When the point defect Au_Zn in ZnSnMg2O4 [#25] (1-in-4 replacement) is calculated with r2SCAN+D3(BJ), the net spin magnetisation per cell is 1 Bohr magnetons and the largest local magnetic moment (spin contribution) is 0.122 Bohr magnetons.

We ran r²SCAN on a neutral Zr-on-Bi antisite (site 2 of 2) in CaBi2ZrO6 [R3] (30-atom cell) and found that its net spin magnetisation per cell is 1 Bohr magnetons.

When the point defect P_O (6-fold site) in Ga2Ca2O5 [#46] (1-in-20 replacement) is calculated with PBEsol+D3(BJ), the net spin magnetisation per cell is 1 Bohr magnetons and the largest local magnetic moment (spin contribution) is 0.547 Bohr magnetons.

When the point defect Mn_Cr in Al2CuCr [#123] (1-in-8 replacement) is calculated with r²SCAN (remark: doubtful), the net spin magnetisation per cell is 21.85 Bohr magnetons.